tetragonal V$_4$WCr in P4/mmm / BLYP / average DOS within approximately ±0.2 eV of the Fermi level 1.265 states/eV per atom
monoclinic Sr$_4$Au$_2$AsP in P2/m, at the lattice parameters of Ba$_4$Au$_2$AsP / HISS / calculated direct band gap 1.300 eV